When an isolated Mn adatom at the A-type step (square microfacet) of Re(0001) is calculated with transition-state theory on PBEsol with r2SCAN+rVV10's prefactor (remark: the same calculation in r2SCAN+rVV10 missed its lab check on barriers; functionals disagree on its spin), the hopping rate per path for step descent at 25 °C is 170000 s⁻¹, the hopping rate per path for step descent at 100 °C is 4.1e+06 s⁻¹, the hopping rate per path for step descent at 250 °C is 1.5e+08 s⁻¹ and the hopping rate per path for step descent at 400 °C is 1.1e+09 s⁻¹.
When an isolated Pd adatom at the A-type step (square microfacet) of Ir(111) is calculated with transition-state theory on r2SCAN+rVV10 (remark: this method missed its lab check on barriers), the hopping rate per path for step descent at 25 °C is 11000 s⁻¹, the hopping rate per path for step descent at 100 °C is 510000 s⁻¹, the hopping rate per path for step descent at 250 °C is 3.9e+07 s⁻¹ and the hopping rate per path for step descent at 400 °C is 4.3e+08 s⁻¹.